Formula	Symmetry	System	Functional	Magnetic moment of Ru (at the transition state) [μB]	Relaxation volume (at the transition state) [Å³]	Shortest Ru-Al distance (at the transition state) [Å]
aluminum	Fm-3m, no. 225	vacancy-mediated Ru diffusion, on the Al sublattice, in a pair with one Al vacancy	r2SCAN meta-GGA	0	-6.3	2.44